With transition-state theory on r²SCAN+rVV10, we obtain for the reaction toluidine → C7H8N* + H* (by N-H scission, opening one of the surface's Si-N bonds; toluidine = p-toluidine) on amorphous Si3N4 with surface densities of 4.3 NH2 and 4.3 NH per nm² (supercell area 1.16 nm², p_gas = 10 Pa) (remark: this method missed its lab check on sticking probabilities; its edge-sharing tetrahedra may be unusually reactive; one patch of a glass that a learned potential made; the slab has a lower form) a base-10 logarithm of the per-site net rate in s⁻¹ at 150 °C, assuming no competing reactions of -10.2, a base-10 logarithm of the per-site net rate in s⁻¹ at 250 °C, assuming no competing reactions of -8.6, a base-10 logarithm of the per-site net rate in s⁻¹ at 350 °C, assuming no competing reactions of -7.5 and a base-10 logarithm of the per-site net rate in s⁻¹ at 450 °C, assuming no competing reactions of -6.8.